Calculated properties

compound, system, functional, remark, result
vacuum-separated HfO2 (001) slab containing 6 cation planes and constructed from the non-centrosymmetric orthorhombic structure (space group Pca2_1), "polar c axis, 1×2 cell, 2 OH⁻ on the P+ face and 2 H⁺ on the P− face, 1 Ca_Hf + 1 V_O per 52 Å² cell, Ca in the outermost cation layer of the P− face", r2SCAN on r2SCAN+rVV10 geometries, not checked against measurements; sensitive to the arrangement of H, change on doping in the vacuum-level step (polarization's positive face minus polarization's negative face) -0.95 eV
vacuum-separated HfO2 (-111) slab containing 6 cation layers and constructed from the monoclinic structure (space group P21/c), "with 2 H2O taken up on each face, doped with 1 Si for Hf per 44 Å² cell, dopants in the second cation layer", r2SCAN on r2SCAN+rVV10 geometries, not checked against measurements; sensitive to the arrangement of H, change on doping in the vacuum-level step (face near the dopants minus far face) -0.69 eV
a free-standing (-111) film of 6 cation layers cut from monoclinic (P21/c) Hf0.5Zr0.5O2, "Hf and Zr in alternate planes, with 2 H2O taken up on each face, doped with 2 Gd for Hf and 1 O vacancy per 44 Å² cell, dopants in the outermost cation layer at the face with the higher vacuum level before doping", r2SCAN+rVV10, not checked against measurements; sensitive to the arrangement of H, change on doping in the vacuum-level step (face with the higher vacuum level before doping minus face with the lower vacuum level before doping) -1.51 eV
"(0001)-cut slab of B4 (wurtzite, P63mc) GaN with 7 cationic layers and vacuum on both sides", "p(2×2), +P face capped with 3 OH⁻ and −P face with 3 H⁺, 1 Y on Ga sites per 35 Å², dopants in the top cation layer of the +P face", LDA on r2SCAN+rVV10 geometries, not checked against measurements; sensitive to the arrangement of H, change on doping in the vacuum-level step (polarization's positive face minus polarization's negative face) 0.02 eV
free-standing (101) slab of tetragonal (P42/nmc) Hf0.5Zr0.5O2 with 6 cation layers, "indexed on a 3.6 × 3.6 × 5.2 Å cell, Hf and Zr in alternate planes, with 2 H2O taken up on each face, doped with 1 Sr for Hf and 1 O vacancy per 45 Å² cell, dopants in the outermost cation layer at the face with the higher vacuum level before doping", r2SCAN on r2SCAN+rVV10 geometries, not checked against measurements; sensitive to the arrangement of H, change on doping in the vacuum-level step (face with the higher vacuum level before doping minus face with the lower vacuum level before doping) -1.69 eV
free-standing (101) slab of tetragonal (P42/nmc) ZrO2 with 6 cation layers, "indexed on a 3.6 × 3.6 × 5.2 Å cell, with 2 H2O taken up on each face, doped with 2 La for Zr and 1 O vacancy per 45 Å² cell, dopants in the second cation layer", PBEsol on r2SCAN+rVV10 geometries, not checked against measurements; includes a lasting rearrangement of the host; sensitive to the arrangement of H, change on doping in the vacuum-level step (face near the dopants minus far face) -0.61 eV
a free-standing (001) film of 6 cation layers cut from polar orthorhombic (Pca21) Hf0.5Zr0.5O2, "polar axis c, Hf and Zr in alternate planes, 1×2 cell, with 2 × (OH⁻ added on the positive face and H⁺ added on the negative face), doped with 1 La for Hf and 1 F for O per 53 Å² cell, dopants in the middle layers", r2SCAN on r2SCAN+rVV10 geometries, not checked against measurements; includes a lasting rearrangement of the host; includes a rearrangement of a face; sensitive to the arrangement of H; its sign can depend on which middle layer the dopants took, change on doping in the vacuum-level step (polarization's positive face minus polarization's negative face) 0.35 eV
vacuum-separated Hf0.5Zr0.5O2 (001) slab containing 6 cation planes and constructed from the non-centrosymmetric orthorhombic structure (space group Pca2_1), "c polar axis, Hf and Zr ordered in alternate planes, 1×2 lateral cell, 2 pairs of OH⁻ (positive face) and H⁺ (negative face), 2 Sm at Hf sites plus 1 O vacancy per 53 Å² cell, dopants in the surface cation layer of the positive face", r2SCAN+rVV10, not checked against measurements; includes a lasting rearrangement of the host; sensitive to the arrangement of H, change on doping in the vacuum-level step (polarization's positive face minus polarization's negative face) -0.27 eV
a free-standing (111) film of 6 cation layers cut from polar orthorhombic (Pca21) ZrO2, "polar axis c, with 1 × (OH⁻ added on the positive face and H⁺ added on the negative face), doped with 1 Si for Zr per 46 Å² cell, dopants in the outermost cation layer at the polarization's positive face", PBEsol on r2SCAN+rVV10 geometries, not checked against measurements; sensitive to the arrangement of H, change on doping in the vacuum-level step (polarization's positive face minus polarization's negative face) 0.30 eV
"(0001)-cut slab of B4 (wurtzite, P63mc) AlN with 7 cationic layers and vacuum on both sides", "p(2×2), +P face capped with 3 OH⁻ and −P face with 3 H⁺, 1 La on Al sites per 33 Å², dopants in the top cation layer of the +P face", r2SCAN+rVV10, not checked against measurements; includes a lasting rearrangement of the host; sensitive to the arrangement of H, change on doping in the vacuum-level step (polarization's positive face minus polarization's negative face) -0.77 eV
vacuum-separated ZrO2 (001) slab containing 6 cation planes and constructed from the non-centrosymmetric orthorhombic structure (space group Pca2_1), "c-axis polarization, (1×2) surface cell, passivated with 2 OH⁻ at the positive polar face and 2 H⁺ at the negative polar face, 1 Ta on Zr sites plus 1 N on O sites in a 53 Å² cell, dopants in the top cation layer at the negative polar face", r2SCAN+rVV10, not checked against measurements; sensitive to the arrangement of H, change on doping in the vacuum-level step (polarization's positive face minus polarization's negative face) -1.14 eV
a free-standing (001) film of 6 cation layers cut from polar orthorhombic (Pca21) ZrO2, "polar axis c, 1×2 cell, with 2 × (OH⁻ added on the positive face and H⁺ added on the negative face), doped with 1 Nb for Zr and 1 N for O per 53 Å² cell, dopants in the outermost cation layer at the polarization's positive face", r2SCAN on r2SCAN+rVV10 geometries, not checked against measurements; includes a lasting rearrangement of the host; sensitive to the arrangement of H, change on doping in the vacuum-level step (polarization's positive face minus polarization's negative face) -0.17 eV
"(0001)-cut slab of B4 (wurtzite, P63mc) GaN with 7 cationic layers and vacuum on both sides", "2×2 cell (35 Å²), OH⁻ on the +P face and H⁺ on the −P face, 3 each, 1 Sc-for-Ga substitution(s) in the middle layers", r2SCAN on r2SCAN+rVV10 geometries, not checked against measurements; sensitive to the arrangement of H; its sign can depend on which middle layer the dopants took, change on doping in the vacuum-level step (polarization's positive face minus polarization's negative face) -0.02 eV
a free-standing (-111) film of 6 cation layers cut from monoclinic (P21/c) HfO2, "with 2 H2O taken up on each face, doped with 1 Ti for Hf per 44 Å² cell, dopants in the second cation layer", PBEsol on r2SCAN+rVV10 geometries, not checked against measurements; sensitive to the arrangement of H, change on doping in the vacuum-level step (face near the dopants minus far face) 0.20 eV
a free-standing (111) film of 6 cation layers cut from polar orthorhombic (Pca21) Hf0.5Zr0.5O2, "polar axis c, Hf and Zr in alternate planes, 1×2 cell, with 2 × (OH⁻ added on the positive face and H⁺ added on the negative face), doped with 2 Y for Hf and 1 O vacancy per 91 Å² cell, dopants in the middle layers", LDA on r2SCAN+rVV10 geometries, not checked against measurements; sensitive to the arrangement of H; its sign can depend on which middle layer the dopants took, change on doping in the vacuum-level step (polarization's positive face minus polarization's negative face) 0.07 eV